DFT results

Calculations on the nitrogen-on-oxygen substitutional defect in InGaZnO4 (amorphous) (oxygen position formerly bound to gallium (1.81 Å), zinc (2.00 Å) and indium (2.10 Å)) with DD-PBE0 (remark: a learned potential made the glass; not checked against measurements, and a related check on crystals missed; one site in one model) yield a (+/-) charge transition level below the CBM of 1.09 eV and a (+/-) charge transition level above the VBM of 2.20 eV.